First-principles data

[r²SCAN] NiCu2Zn3 (P-3m1, No. 164), (10-10) facet, film thickness 10.6 Å (remark: doubtful): DOS within ~0.2 eV of EF = 0.370 states/eV per atom
[r²SCAN] LaY5Sb6 (C2/m, No. 12), (010) facet, film thickness 13.1 Å: DOS within ~0.2 eV of EF = 0.223 states/eV per atom